{"compound": "low-density amorphous structure of InGaZnO4 at 5.53 grams per cubic centimetre", "system": "Zn atom (bonded to 4 O; 3.98 Å from the defect) at an O vacancy holding one H (charge +1; as H on metal; the missing O was bonded to 3 Ga and 1 Zn; nearest metals Ga at 2.1 Å, Zn at 2.2 Å, Ga at 2.4 Å, Ga at 2.5 Å and Ga at 3.1 Å)", "method": "LAK on r2SCAN geometries", "remark": "such values missed their lab check; a learned potential made the glass; the structure isn't a minimum in HSE06", "quadrupole coupling C_Q of ⁶⁷Zn [MHz]": -27.2}